Computed values

DFT-LDA run on ordered AgGaTe0.5Se1.5 [No. 5] finished: V/N = 25 Å³/atom